Simulation summary

Mg(OH)F (space group Pnma) | r2SCAN+rVV10 | E_f -2.66 eV/atom
tetragonal Zr2PdSb3 (space group No. 115) | r2SCAN | E_f -0.67 eV/atom
ScAu2Al (space group Fm-3m) | r2SCAN | E_f -0.73 eV/atom
tetragonal Ta2Mo3 (space group No. 139) | r2SCAN | E_f -0.13 eV/atom
orthorhombic Ca2(O2)F2 (space group No. 64) | r2SCAN | E_f -3.07 eV/atom
tetragonal Li8Hg (space group No. 139) | r2SCAN | E_f -0.13 eV/atom
cubic V6FeGa (space group No. 200) | r2SCAN | E_f -0.16 eV/atom
triclinic Ba7La16Cu4CoPt4O40 (space group No. 1) | HSE06 | E_f -2.66 eV/atom
orthorhombic Tc2Co3Al (space group No. 65) | r2SCAN | E_f -0.10 eV/atom
cubic MnSb3 (space group No. 204) | r2SCAN | E_f -0.06 eV/atom
TlBaVO4 (space group Pnma) | r2SCAN+rVV10 | E_f -2.63 eV/atom
Sc3Mg3In2 (space group P4/mmm) | r2SCAN+rVV10 | E_f -0.30 eV/atom
tetragonal ordered MgTe0.8S0.2 (space group No. 82) | r2SCAN+rVV10 | E_f -1.14 eV/atom
hexagonal Ti3Nb2Ge3 (space group No. 193) | r2SCAN | E_f -0.64 eV/atom
C14 Laves phase BaMg2 | revTPSS | E_f -0.10 eV/atom; vs experimental value: formation enthalpy = -6.4 kJ/mol (MgZn2 type (C14), 298 K)
rhombohedral SrMg(CO3)2 (space group No. 167) | r2SCAN | E_f -2.33 eV/atom